| Compound | Space group | System | Functional | Remark | Result | observed |
|---|---|---|---|---|---|---|
| Ni6Pd2CoFe3 | P4mm | - | TM | - | net magnetic moment μ 1.27 μB/atom | - |
| Ti2PbBaO6 | Pmm2 | - | TPSS | doubtful | hole effective mass (harmonic mean over directions) 0.908 m0 | - |
| W3Pd2 | I4/mmm | - | r²SCAN | - | crystallographic density Dx 16.60 g/cc; average nearest-neighbor distance ⟨dNN⟩ 2.697 Å; cell length a 2.697 Å; avg. NN distance at the W site (12 neighbors) 2.803 Å | - |
| Zn2Sr4N2AsP | Pm | - | PBEsol0 | - | calculated minimum direct band gap 2.278 eV | - |
| HfFr2Cl6 | P-3m1 | - | PBEsol | - | average volume per atom 31.0 A^3/atom | - |
| Cr2Au5Si | Pbam | - | LDA | not the ground state | net magnetic moment μ 0.92 μB/atom | - |
| MnNiSi | P63/mmc | - | r²SCAN | - | DOS near EF (about ±0.2 eV) 0.571 states/eV per atom; spin polarization near the Fermi level -53.31 %; highest spin magnetic moment among all atomic sites 3.560 μB | - |
| Cd4MgHgBe2Te8 | Imm2 | +1.2% shear strain between [001] and [010] | HSE06 | - | average nearest-neighbor distance ⟨dNN⟩ 2.636 Å; minimum distance from Te to its nearest neighbors 2.480 Å; distance from Te to its farthest first-shell neighbor 2.868 Å | - |
| Mn3Ge | Pm-3m | collinear up-up-down state | PBEsol | - | crystallographic density Dx 8.190 g/cc; average nearest-neighbor distance ⟨dNN⟩ 2.559 Å | - |
| Mg2CuAlTe4 | I-42m | - | MACE-MPA-0 (machine-learned potential) | without LO-TO splitting | maximum zone-center phonon frequency (no LO-TO splitting) 276 cm-1 | - |
| hexagonal cadmium selenide | - | applied [11-20]–[0001] shear of +6.75% | r²SCAN | - | CBM effective mass 0.10 m0 | unstrained CdSe (P63mc): electron mass 0.13 m_e (mean value) |
| Cu5NiRh4 | P3m1 | ε_biax = -0.5% in the (0001) plane | PBEsol | - | average volume per atom 12.3 A^3/atom | - |
| Ni10SnSiSe4 | Cmmm | -0.8% uniaxial strain along [001] | r²SCAN+rVV10 | - | distance from Ni to its farthest first-shell neighbor 2.659 Å; mean transverse normal strain 0.252 % | - |
| NiCoTa | Cmcm | - | PBEsol | - | formation energy -0.30 eV/atom | - |
| Zr6C2N | P-31m | - | r²SCAN | - | DOS near EF (about ±0.2 eV) 0.860 states/eV per atom | - |
| Ga2BPAs2 | Imm2 | ε_biax = +3% in the (001) plane | r²SCAN+D3(BJ) | - | average volume per atom 19.1 A^3/atom | - |